[r2SCAN] a-InZnO (In:Zn = 2:1), 11 non-hydroxyl O atoms (those within 4 Å of the defect) at interstitial H (charge +1; as a hydroxyl; nearest metals In at 2.4 Å, In at 2.7 Å, In at 2.8 Å, In at 2.9 Å and In at 3.3 Å) (remark: not checked against measurements; a learned potential made the glass; without the cell's charged background, about 0.2 eV higher per unit of positive charge): average defect-induced change in the initial-state O 1s binding energy of the same atoms = 0.09 eV
[r2SCAN] low-density amorphous InGaZnO4 (5.53 g/cm³), 11 O atoms (those within 4 Å of the defect) at an O vacancy (charge +2; the missing O was bonded to 1 In, 1 Ga and 1 Zn; nearest metals Ga at 1.8 Å, Zn at 1.8 Å, In at 2.2 Å, Zn at 2.8 Å and Zn at 3.3 Å) (remark: not checked against measurements; a learned potential made the glass; without the cell's charged background, about 0.2 eV higher per unit of positive charge): average defect-induced change in the initial-state O 1s binding energy of the same atoms = 0.01 eV